compound & symmetry & method & cell volume per atom [Å3/atom] \\
\hline
strontium tin germanide (SrSnGe) & P6$_3$/mmc, no. 194 & r2SCAN & 29.4 \\
C$_{16}$H$_{14}$N$_2$O$_4$S & P2$_1$, no. 4 & r2SCAN+rVV10 & 9.7 \\
rhombohedral Rb3AuTe2 & R-3c & r2SCAN+rVV10 & 45.0 \\
LaMg$_2$Ga$_6$ intermetallic & P6/mmm, no. 191 & r2SCAN & 21.4 \\
Ir$_2$PdSn$_4$ intermetallic & R$\bar{3}$m, no. 166 & r2SCAN & 20.6 \\
Y$_3$MnPd$_{12}$ intermetallic & P4/mmm, no. 123 & r2SCAN & 16.6 \\
ZrMnPd$_6$ intermetallic & P4/mmm, no. 123 & r2SCAN & 15.5 \\
tetragonal CsAuBr2Cl & I4/mmm & r2SCAN+rVV10 & 31.9 \\